Simulation summary

The (001) surface of LuN [Fm-3m] (11.9 Å film) was studied in WC (remark: doubtful: it includes the strain energy of another functional's geometry), where its surface energy σ equals 1.32 J/m2. The (10-10) surface of Sc2AlN3 [P-3m1] (8.1 Å film) was studied in PBE, where its computed energy gap equals 0.80 eV. Within PBE, Pb2MoWO8 [I-4, No. 82] is found to have a harmonic average of the effective mass of holes over crystal directions of 1.495 m_e. Na2CrO4 [Cmcm, No. 63] was studied in HSE06 (remark: doubtful), where its computed maximum gap around the Fermi energy equals 4.278 eV and its computed electronic gap between occupied and empty levels equals 4.278 eV. LaAlH6 [R-3m, No. 166] was studied in r²SCAN (remark: doubtful: it includes the strain energy of another functional's geometry), where its heat of formation equals -0.43 eV per atom. In3Al2As2Sb3 [Imm2, No. 44] was studied in SevenNet-l3i5 (machine-learned potential), where its polycrystalline shear modulus in the Voigt-Reuss-Hill approximation equals 17.70 GPa, its modulus of elasticity (Hill average) equals 47.09 GPa, its Voigt-Reuss-Hill Poisson ratio ν_VRH equals 0.330, its HV (empirical estimate) equals 2.673 GPa, its polycrystalline longitudinal sound velocity equals 3.786 km s⁻¹ and its transverse sound velocity vt of the polycrystalline aggregate equals 1.908 km s⁻¹. Sulfur-site iodine in NbWS2Se2 [P-6m2, No. 187] (1-in-8 replacement) was studied in PBE+D3(BJ), where its substitution energy equals 1.46 eV. V substituting for Ti in HfTiH4 [R-3m] (1 in 4) was studied in r2SCAN+rVV10 (remark: doubtful: it includes the strain energy of another functional's geometry), where its substitution energy equals 1.26 eV. The (100) facet of Cu3BrI2 [Imm2, No. 44] (thickness t = 4.2 Å) was studied in PW91, where its computed energy gap equals 1.68 eV. A neutral native nitrogen interstitial in GaN (36-atom supercell) was studied in LDA, where its total spin magnetic moment of the cell equals 1 μ_B and its highest spin magnetic moment among all atomic sites equals 0.451 μ_B. Within optB86b-vdW, germanium-site bismuth (next to 1 C) in Ge3Si2C [Cm, No. 8] (1-in-18 replacement) (remark: doubtful: it includes the strain energy of another functional's geometry) is found to have a substitution energy of 1.72 eV. The (100) facet of AgCuAl [C2/m, No. 12] (thickness t = 19.7 Å) was studied in PBEsol, where its work function φ equals 4.63 eV. Hf5Co4Ni [P4/mmm, No. 123] was studied in RPBE, where its DOS near EF (about ±0.4 eV) equals 0.853 states/eV per atom and its near-EF spin polarization equals 0.11 %. Within HSE06@PBE, the (101) facet of tetragonal PtS (thickness t = 12.1 Å) is found to have a computed Eg^dir of 1.665 eV. In experiments on PtS (tetragonal, B17, P42/mmc), the band gap is 0.64 eV (polycrystal, thermal gap, p-type). Mercury-site gold in HgZn3S3Se [P3m1, No. 156] (1-in-4 replacement) was studied in PBE, where its cell parameter a equals 3.927 Å, its c lattice constant equals 13.27 Å, its doped-site bond distance d_avg, averaged over the 4 nearest neighbours equals 2.551 Å and its lattice volume change on a per-atom basis equals -1.352 %. Within PBE, HfZr3O8 [P-42m, No. 111] is found to have an atomic volume of 11.5 A^3/atom.